crystal, symmetry, method, result
F8K3Li2Zn, C2/m, DFT (r2SCAN), Li–F nearest-neighbor distance 1.80 angstrom; Zn–F nearest-neighbor distance 2.01 angstrom; K–F nearest-neighbor distance 2.59 angstrom
BaLaNO, Pca21, DFT (r2SCAN), La–O nearest-neighbor distance 2.41 angstrom; La–N nearest-neighbor distance 2.42 angstrom; Ba–O nearest-neighbor distance 2.62 angstrom
Hf3Cu2Al4, C2/m, DFT (r2SCAN), Cu–Al nearest-neighbor distance 2.42 angstrom; Hf–Cu nearest-neighbor distance 2.87 angstrom; Hf–Al nearest-neighbor distance 2.89 angstrom
CaY12Ni6, Im-3, DFT (r2SCAN), minimum Ni–Ni interatomic distance 2.40 angstrom; Y–Ni nearest-neighbor distance 2.65 angstrom; Ca–Y nearest-neighbor distance 3.65 angstrom
S6Sn2Tl3U, C2/m, r²SCAN+rVV10, U–S nearest-neighbor distance 2.63 angstrom; Sn–S nearest-neighbor distance 2.85 angstrom; Tl–S nearest-neighbor distance 3.13 angstrom
Ba7Hf(BO3)6, R-3, DFT (r2SCAN), B–O nearest-neighbor distance 1.37 angstrom; Hf–O nearest-neighbor distance 2.08 angstrom; Ba–O nearest-neighbor distance 2.61 angstrom
LiTiO2, Fddd, r²SCAN+U, Li–O nearest-neighbor distance 2.04 angstrom; Ti–O nearest-neighbor distance 2.04 angstrom
Mo2RhV5, I4/mmm, DFT (r2SCAN), V–Mo nearest-neighbor distance 2.62 angstrom; V–Rh nearest-neighbor distance 2.62 angstrom; minimum V–V interatomic distance 2.62 angstrom
Ni3Pt, I4/mmm, DFT (r2SCAN), minimum Ni–Ni interatomic distance 2.56 angstrom; Ni–Pt nearest-neighbor distance 2.56 angstrom
AgCl8Hg3, P-1, r²SCAN+rVV10, Hg–Cl nearest-neighbor distance 2.36 angstrom; Ag–Cl nearest-neighbor distance 2.47 angstrom
Mg3Pt2Zn2, C2/m, DFT (r2SCAN), Pt–Zn nearest-neighbor distance 2.65 angstrom; Mg–Zn nearest-neighbor distance 2.72 angstrom; minimum Mg–Mg interatomic distance 2.73 angstrom
Al2AmBr8, P2/c, r²SCAN+rVV10, Al–Br nearest-neighbor distance 2.30 angstrom; Am–Br nearest-neighbor distance 3.14 angstrom
C4H8ClCuOS, P21/c, r²SCAN+rVV10, H–C nearest-neighbor distance 1.09 angstrom; C–O nearest-neighbor distance 1.42 angstrom; C–S nearest-neighbor distance 1.82 angstrom; Cu–S nearest-neighbor distance 2.21 angstrom; Cu–Cl nearest-neighbor distance 2.35 angstrom
Ge4Ir3La2Zr, P-4m2, DFT (r2SCAN), Ir–Ge nearest-neighbor distance 2.49 angstrom; Zr–Ge nearest-neighbor distance 2.71 angstrom; La–Ge nearest-neighbor distance 3.26 angstrom
Br2Cl2PdTl2, Cmmm, r²SCAN+rVV10, Pd–Cl nearest-neighbor distance 2.31 angstrom; Pd–Br nearest-neighbor distance 2.46 angstrom; Tl–Cl nearest-neighbor distance 3.24 angstrom
Ir2Rh3V4, C2/m, DFT (r2SCAN), V–Rh nearest-neighbor distance 2.59 angstrom; V–Ir nearest-neighbor distance 2.62 angstrom